DFT results

KCuSe4 (P212121) was studied in DFT-r2SCAN, where its enthalpy of formation equals -0.48 eV/atom.

Within DFT-r2SCAN, Li4AlNbO6 (C2) is found to have an enthalpy of formation of -2.71 eV/atom.

Within DFT-HSE06, CdCu₂SiSe₄ (#31) is found to have an enthalpy of formation of -0.53 eV/atom.

Experimentally, P2O5 (phase not stated) has a formation enthalpy of -1506 kJ/mol, or -2.23 eV/atom (298 K). o'-P₂O₅ (#62) was studied in r²SCAN+rVV10, where its enthalpy of formation equals -2.16 eV/atom.

NaCl-type SnSb was studied in r²SCAN+rVV10, where its enthalpy of formation equals -0.01 eV/atom.

Within DFT-r2SCAN, Co₃Fe (#123) is found to have an enthalpy of formation of -0.10 eV/atom.

In experiments on WY6O12 (R-3), the formation enthalpy is -6694 kJ/mol. WY₆O₁₂ (#148) was studied in DFT-r2SCAN, where its enthalpy of formation equals -3.63 eV/atom.

Within DFT-r2SCAN, RuPtAl2 (Fm-3m) is found to have an enthalpy of formation of -0.97 eV/atom.

Within r²SCAN+rVV10, TaOF₃ (#4) is found to have an enthalpy of formation of -3.39 eV/atom.

gudmundite (FeSbS) was studied in DFT-PBE, where its enthalpy of formation equals -0.37 eV/atom.

Within DFT-HSE06, LuTlRb₂F₆ (#14) is found to have an enthalpy of formation of -3.20 eV/atom.

Within r²SCAN+rVV10, MoTiBr₆ (#22) is found to have an enthalpy of formation of -1.10 eV/atom.

When Cr(OH)3 (phase not stated) is measured, the formation enthalpy is -247.1 kcal/mol (298 K). Within DFT-PBE, Cr(OH)3 (P31m) is found to have an enthalpy of formation of -1.29 eV/atom.

Experimentally, RbI (Fm-3m) has a formation enthalpy of -1.702 eV/atom (298 K). NaCl-type RbI was studied in HSEsol, where its enthalpy of formation equals -1.63 eV/atom.

Within DFT-r2SCAN, OsFeMn₄ (#65) is found to have an enthalpy of formation of -0.01 eV/atom.

Within DFT-r2SCAN, PtMnO₄ (#43) is found to have an enthalpy of formation of -1.30 eV/atom.